Calculated properties

Calculations on a slab cut parallel to the (100) plane of Pb4CdTe5 (approx. thickness: 8 Å, orientation: {322} (parent cubic basis)) with PBEsol+D3(BJ) yield an electron affinity of 4.14 eV.